Calculated properties

crystal, symmetry, system, lab value, method, remark, result
Al2In2STe3, No. 156, +2% isotropic strain within the (0001) plane, -, HSE06+D3, -, lattice constant a 4.167 Å; lattice constant c 17.27 Å; density 4.466 g/cm³; mean distance to the nearest neighbour 2.661 Å; shortest distance from S to its first shell of neighbours 2.596 Å; longest distance from S to its first shell of neighbours 2.596 Å
ZnSe, P-3m1, -, "ZnSe (zincblende, F-43m): band gap = 2.67 eV", rev-vdW-DF2+SOC, -, calculated band gap 1.2 eV
ε-Ag3Sn, Pmmn, -, -, PBEsol, -, density of states within about 0.2 eV of the Fermi level 0.259 states/eV per atom
AuCClSe, No. 63, "under biaxial strain of -1.5% in the (010) plane, other dimensions fixed", -, r2SCAN+D3(BJ), doubtful, mean electron effective mass 0.94 m_e
HfSe10W4, No. 164, -, -, rMS-RPBEl, -, calculated band gap 0.0 eV
HfNb2Pd15Si3, No. 65, uniaxial strain ε = +0.8% along [010], -, r2SCAN, -, "density of states within about 0.4 eV of the Fermi level 0.597 states/eV per atom; energy relative to the unstrained cell 0.565 meV/atom; uniaxial stress, positive in tension 1.460 GPa"
tetragonal YC2, I4/mmm, -, "band gap = 0 eV (CaC2 type (C11a), body-centred tetragonal, a metal, no gap)", r2SCAN, -, calculated band gap 0.0 eV
C18H10Cl2O2Se2, No. 14, -, -, rVV10, doubtful, hole mass (harmonic mean over directions) 1.725 m_e
LuTaO4, Cmc21, on the lattice of LaTaO4, -, optPBE-vdW, -, calculated band gap 3.5 eV
Ag2ZnSiSSe3, P1, -, -, HSE06, -, calculated band gap 2.2 eV
ZrVSb, I4/mmm, -, -, HISS+SOC, -, calculated band gap 0.0 eV
Ni2In, Cmcm, -, -, HSE06, -, calculated band gap 0.0 eV
LiLa2TaO6, P21/c, -, -, vdW-DF-C09, doubtful, mean electron effective mass 2.18 m_e
Br6Ge2Sn, No. 12, -, -, r2SCAN+rVV10, -, mean electron effective mass 0.40 m_e
ScAlN2, Pca21, -, -, PBEsol, -, hole mass (harmonic mean over directions) 0.543 m_e
C10H6Tl2F4N4, No. 12, -, -, mBEEF, -, calculated band gap 2.1 eV
cubic diamond (carbon), -, -, "smallest direct gap = 7.02 eV (diamond, single crystal, 295 K, type IIb, optical)", GW (G0W0 from PBE), -, calculated smallest direct gap 7.359 eV
Y3Cd2Al7, R-3m, -, -, LDA, -, density of states within about 0.4 eV of the Fermi level 0.373 states/eV per atom
FeRhZr2, No. 225, -, -, MACE-MPA-0 (machine-learned potential), -, volume 17 Å³/atom
BaCa3Cu2Rh6, No. 160, -, -, r2SCAN+rVV10, -, volume 18 Å³/atom
In3Al3P2As4, P3m1, -, -, PBEsol, -, volume 25 Å³/atom
I4MgV, No. 10, -, -, PET-OMat-S+D3(BJ) (machine-learned potential), -, bulk modulus 22 GPa
ClFNa, No. 139, -, -, r2SCAN-L, -, hole mass (harmonic mean over directions) 1.812 m_e
CoCuSrZn, No. 160, -, -, r2SCAN, -, density of states within about 0.2 eV of the Fermi level 0.580 states/eV per atom; mean Fermi velocity 4.440 10⁵ m/s; spin polarisation near the Fermi level -34.19 %; largest spin moment on one atom 1.762 μB